1. RuO4 adsorbed on Ru(0001), with a quarter layer of O in hcp hollows (2×2), coverage 0.99 per nm², reacted: split into RuO2 (on Ru) and 2 × O (on Ru), 2 Ru-O bonds opened: rev-vdW-DF2 (remark: not checked against measurements; other products may be lower) reactive adsorption energy relative to the gas-phase molecule (negative = exothermic) -4.15 eV
2. 4H-silicon carbide, silicon-site niobium, 1×10²⁰ cm⁻³ defects of charge +1 on quasi-cubic Si sites of the 4H lattice, ignoring scattering by free carriers: HSE06 (partly with r²SCAN force constants) + T-matrix and Boltzmann transport (remark: the same calculation in r2SCAN missed its lab check on dopants that give free carriers; the defect's scattering is probably a little low; from a small supercell, whose images affect the defect strongly) average phonon-defect scattering rate at 2 THz due to force-constant changes only 0.26 ns⁻¹, average phonon-defect scattering rate at 3 THz due to force-constant changes only 1.4 ns⁻¹, average phonon-defect scattering rate at 4 THz due to force-constant changes only 4.9 ns⁻¹, average phonon-defect scattering rate at 6 THz due to force-constant changes only 44 ns⁻¹, average phonon-defect scattering rate at 8 THz due to force-constant changes only 100 ns⁻¹, average phonon-defect scattering rate at 12 THz due to force-constant changes only 35 ns⁻¹